First-principles data

Task: estimate the DFT-PBE result for Li₃NaC₂O₆ (C2/m) (remark: doubtful: the cell and its end members may not have kept one structure).
Answer: ΔH_mix relative to Na₂CO₃ (C2/m) and Li₂CO₃ (C2/m) 27.91 meV atom⁻¹